DFT results

P4/mbm Hf3Si2(111) on F-43m YPtSb(110) / r²SCAN+rVV10 with HSE06 band edges (remark: this method failed a lab check: a barrier's change between two metals on one substrate) / Schottky barrier to the conduction band 0.669 eV / Schottky barrier to the valence band -0.0264 eV
Fe3Al (100)/CoO (100) stack / r²SCAN+rVV10 with HSE06 band edges (remark: this method failed a lab check: a barrier's change between two metals on one substrate) / Schottky barrier to the conduction band 2.05 eV / Schottky barrier to the valence band 1.57 eV
Co (0001) in contact with fluorite-structured CaF2 (111) / r²SCAN+rVV10 with HSE06 band edges / Schottky barrier to the conduction band 3.74 eV
MoP (10-11)/Al5C3N (0001) stack / r²SCAN+rVV10 with HSE06 band edges (remark: this method failed a lab check: a barrier's change between two metals on one substrate) / Schottky barrier to the conduction band 0.701 eV / Schottky barrier to the valence band 1.60 eV